First-principles data

When GeV2O7 in No. 113 is calculated with DFT-r2SCAN, the energy of formation is -2.23 eV/atom.